Simulation summary

* β-Tl, DFT-r2SCAN optimised crystal structure: r2SCAN + SOC (remark: the lattice has imaginary phonons at 295 K in one or more functionals) ballistic conductance per area (across the (001) plane) 0.680 ×10¹⁵ S/m², ballistic conductance per area (across the (110) plane) 0.728 ×10¹⁵ S/m², ballistic conductance per area (across the (111) plane) 0.686 ×10¹⁵ S/m²
* B₂Mo₃ in P4/mbm, DFT-r2SCAN optimised crystal structure: r2SCAN meta-GGA ballistic conductance per area (across the (001) plane) 0.791 ×10¹⁵ S/m², ballistic conductance per area (across the (100) plane) 0.906 ×10¹⁵ S/m², ballistic conductance per area (across the (110) plane) 0.876 ×10¹⁵ S/m², ballistic conductance per area (across the (101) plane) 0.791 ×10¹⁵ S/m², ballistic conductance per area (across the (111) plane) 0.803 ×10¹⁵ S/m²
* LuPd₂Si₂ in I4/mmm: LAK (remark: not checked against measurements) ballistic conductance per area (across the (001) plane) 0.835 ×10¹⁵ S/m², ballistic conductance per area (across the (100) plane) 0.583 ×10¹⁵ S/m², ballistic conductance per area (across the (110) plane) 0.556 ×10¹⁵ S/m², ballistic conductance per area (across the (101) plane) 0.636 ×10¹⁵ S/m², ballistic conductance per area (across the (111) plane) 0.579 ×10¹⁵ S/m², ballistic conductance per area (mean over all planes) 0.679 ×10¹⁵ S/m²
* YCo2Si2 in I4/mmm, r2SCAN structure: r2SCAN + SOC ballistic conductance per area (across the (001) plane) 0.593 ×10¹⁵ S/m², ballistic conductance per area (across the (100) plane) 0.437 ×10¹⁵ S/m², ballistic conductance per area (across the (110) plane) 0.426 ×10¹⁵ S/m², ballistic conductance per area (across the (101) plane) 0.470 ×10¹⁵ S/m², ballistic conductance per area (across the (111) plane) 0.451 ×10¹⁵ S/m²
* filled skutterudite LaOs4P12 in Im-3, r2SCAN structure: DFT (PBEsol) ballistic conductance per area (across the (001) plane) 0.167 ×10¹⁵ S/m², ballistic conductance per area (across the (110) plane) 0.173 ×10¹⁵ S/m², ballistic conductance per area (across the (111) plane) 0.177 ×10¹⁵ S/m²
* AsHgPd₅ in P4/mmm, DFT-r2SCAN optimised crystal structure: LAK ballistic conductance per area (across the (001) plane) 0.555 ×10¹⁵ S/m², ballistic conductance per area (across the (100) plane) 0.498 ×10¹⁵ S/m², ballistic conductance per area (across the (110) plane) 0.549 ×10¹⁵ S/m², ballistic conductance per area (across the (101) plane) 0.532 ×10¹⁵ S/m², ballistic conductance per area (across the (111) plane) 0.545 ×10¹⁵ S/m²
* In₂NiY in Cmcm, geometry optimized at the r²SCAN level, axis convention a < c < b: HSE06 hybrid DFT ballistic conductance per area (across the (001) plane) 0.325 ×10¹⁵ S/m², ballistic conductance per area (across the (100) plane) 0.459 ×10¹⁵ S/m², ballistic conductance per area (across the (010) plane) 0.331 ×10¹⁵ S/m², ballistic conductance per area (across the (110) plane) 0.450 ×10¹⁵ S/m², ballistic conductance per area (across the (101) plane) 0.431 ×10¹⁵ S/m², ballistic conductance per area (across the (011) plane) 0.360 ×10¹⁵ S/m²
* Ga₂IrLi in Fm-3m, DFT-r2SCAN optimised crystal structure: r2SCAN meta-GGA ballistic conductance per area (across the (001) plane) 0.915 ×10¹⁵ S/m², ballistic conductance per area (across the (110) plane) 0.895 ×10¹⁵ S/m², ballistic conductance per area (across the (111) plane) 0.902 ×10¹⁵ S/m²
* HfGa in Pbcm, r2SCAN structure, axes c < b < a: r2SCAN meta-GGA ballistic conductance per area (across the (001) plane) 0.342 ×10¹⁵ S/m², ballistic conductance per area (across the (100) plane) 0.114 ×10¹⁵ S/m², ballistic conductance per area (across the (010) plane) 0.247 ×10¹⁵ S/m², ballistic conductance per area (across the (110) plane) 0.207 ×10¹⁵ S/m², ballistic conductance per area (across the (101) plane) 0.308 ×10¹⁵ S/m², ballistic conductance per area (across the (011) plane) 0.319 ×10¹⁵ S/m²
* Ge₃Ir₂Lu₃ in Cmcm, crystal structure from r²SCAN, cell edges a, b, c in order of increasing length: r2SCAN + SOC ballistic conductance per area (across the (111) plane) 0.345 ×10¹⁵ S/m²
* TaReSi in P-62m, r2SCAN structure: DFT (PBEsol) ballistic conductance per area (across the (0001) plane) 0.532 ×10¹⁵ S/m², ballistic conductance per area (across the (10-10) plane) 0.376 ×10¹⁵ S/m², ballistic conductance per area (across the (11-20) plane) 0.378 ×10¹⁵ S/m², ballistic conductance per area (across the (10-11) plane) 0.523 ×10¹⁵ S/m²
* V3GeC in Cmcm, r2SCAN structure, axes a < c < b: LAK ballistic conductance per area (across the (111) plane) 0.426 ×10¹⁵ S/m²